DFT results

DFT (LDA) run on Sc2O (space group P-3m1) finished: density of states within about 0.2 eV of the Fermi energy = 0.952 states/eV per atom, mean Fermi speed = 2.413 10⁵ m/s
DFT (r2SCAN) run on Ba4ZnCdAs4 (space group Cm) (remark: doubtful: this method may have relaxed the cell to another structure than the given one) finished: formation energy from the elements = -1.1 eV atom⁻¹
rVV10 run on Al1 Hf4 Ru1 (space group I422) finished: mean atomic volume = 20 Å³ per atom
PBEsol+DMFT run on Ni5 Si1 (space group Cmmm) finished: largest persistent d-electron local moment in the paramagnet = 0.155 μ_B, highest instantaneous on-site magnetic moment of the d electrons = 1.017 μ_B, quasiparticle mass enhancement = 1.671
SCAN run on Sc2SeP (space group R-3m) finished: mean atomic volume = 20 Å³ per atom
r²SCAN+D3(BJ)-ATM run on Al1 Cu1 Se2 (space group R3m) finished: density of states within about 0.2 eV of the Fermi energy = 0.056 states/eV per atom, energy relative to the I-42d phase = 99.26 meV per atom
vdW-DF-C09 run on In1 Ni2 Pt3 (space group P4/mmm) finished: density of states within about 0.2 eV of the Fermi energy = 1.197 states/eV per atom, spin polarization near EF = -28.60 %, max. atomic spin moment ms = 0.460 μ_B
hybrid DFT (HSE06) run on Cl1 Cs4 I4 Tl1 (space group I4), +1.6% uniaxial strain along [100] finished: theoretical energy band gap = 4.7 eV
vdW-DF3-opt2 run on In2 N2 Zr1 (space group R-3m) finished: CBM effective mass = 1.94 m₀
DFT-PBEsol run on Mg2 Pb4 S5 Se1 (space group Pmm2) finished: formation energy from the elements = -0.8 eV atom⁻¹
GFN1-xTB (tight binding) run on C4 Nb1 Ti7 (space group R3m) finished: G_Hill = 89.00 GPa, polycrystalline Young's modulus (Hill) = 232.4 GPa, single-crystal elastic constant C11 = 315.0 GPa, single-crystal elastic constant C12 = 143.1 GPa, single-crystal elastic constant C13 = 134.3 GPa, single-crystal elastic constant C33 = 339.9 GPa
DFT (LDA) run on F1 Li1 (space group P63/mmc) finished: theoretical min. direct gap = 7.801 eV [expt.: F1 Li1 (NaCl structure, Fm-3m): band gap = 13.6 eV]
hybrid DFT (HSE06) run on Ca1 Ge2 Pt2 (space group I4/mmm) finished: theoretical energy band gap = 0.0 eV
TASK run on Mg1 Sr2 Te3 (space group P-3m1) finished: orientationally averaged effective hole mass (harmonic average) = 0.441 m₀
DFT-PBEsol run on W2SO5 (space group P4mm), +1% biaxial strain in the (110) plane (remark: doubtful: it relaxed to a cell whose proportions differ from the given one's by over 8%) finished: strain energy Es = 2.216 meV per atom, mean in-plane stress σ∥ (positive = tensile) = 1.946 GPa
DFT-PBEsol run on La2 O4 Se1 Te1 Y2 (space group Amm2), -1% biaxial strain in the (001) plane finished: strain energy Es = 2.363 meV per atom, mean in-plane stress σ∥ (positive = tensile) = -1.983 GPa
HSEsol run on Pb5 Si1 Sn2 (space group P3m1) finished: theoretical energy band gap = 0.0 eV
DFT-PBEsol run on Cd1 Cs1 Li1 O2 (space group P3m1) finished: single-crystal elastic constant C13 = 49.80 GPa, single-crystal elastic constant C33 = 114.1 GPa, single-crystal elastic constant C44 = 26.74 GPa, ν (Hill average) = 0.311, longitudinal wave velocity of the polycrystalline aggregate = 4.063 km/s, transverse sound velocity vt of the polycrystalline aggregate = 2.127 km/s
PBEsol+DMFT run on PtNi4 (space group I4/m), -4.5% uniaxial strain along [110] finished: theoretical energy band gap = 0.0 eV
DFT (r2SCAN) run on In3 Pd2 Rh1 (space group P-3m1) finished: theoretical density = 10.68 g cm⁻³, mean nearest-neighbor separation = 2.791 Å, cell length a = 4.596 Å, lattice parameter c = 5.609 Å, ⟨d⟩ from the Rh site to its 8 NNs = 2.806 Å
rMS-RPBEl run on N1 O3 Tl1 (space group R3m) finished: CBM effective mass = 1.60 m₀
PBEsol+DMFT run on Au1 Mo1 (space group Pmmn), on the lattice of TaAu finished: largest persistent d-electron local moment in the paramagnet = 0.183 μ_B, highest instantaneous on-site magnetic moment of the d electrons = 1.810 μ_B, quasiparticle mass enhancement = 1.158
hybrid DFT (HSE06) run on Al4 Cu1 Ru1 (space group R-3m) (remark: without LO-TO splitting) finished: highest-frequency Γ mode without LO–TO splitting = 323 cm⁻¹
DFT-PBEsol run on Cd3 Mg3 Se2 Te4 (space group P3m1) finished: formation energy from the elements = -0.7 eV atom⁻¹
HISS run on Mg1 Mo1 O4 (space group P21/c) finished: wavenumber of the lowest-lying optical phonon at the Brillouin zone centre (negative if imaginary) = 15.40 cm⁻¹
TM run on As1 B2 Sb1 (space group R3m), +2.4% biaxial strain in the (0001) plane finished: mean atomic volume = 16 Å³ per atom
PET-OMat-S (machine-learned potential) run on L21 MnFe2Si, +0.8% biaxial strain in the (110) plane (remark: without LO-TO splitting) finished: highest-frequency Γ mode without LO–TO splitting = 343 cm⁻¹
hybrid DFT (HSE06) run on Ca2 In1 La1 O1 (space group P4/mmm) finished: density of states within about 0.4 eV of the Fermi energy = 0.184 states/eV per atom, highest Gamma-point phonon wavenumber of the calculated cell = 310.4 cm⁻¹
r²SCAN+D4 run on K2TlAsI6 (space group R3) finished: wavenumber of the lowest-lying optical phonon at the Brillouin zone centre (negative if imaginary) = 27.99 cm⁻¹, mean clamped-ion dielectric constant = 5.558, polarization-averaged long-wavelength refractive index = 2.357
hybrid DFT (HSE06) run on L12 YPd3 (space group Pm-3m) finished: theoretical energy band gap = 0.0 eV [expt.: band gap = 0 eV (a metal, no gap)]
HISS+SOC run on Ba2 H7 Re1 (space group Cm), +0.8% biaxial strain in the (001) plane finished: theoretical energy band gap = 2.7 eV
PET-MAD-S 1.6 (machine-learned potential) run on rock-salt TiC, +2% uniaxial strain along [111] (remark: without LO-TO splitting) finished: highest-frequency Γ mode without LO–TO splitting = 460 cm⁻¹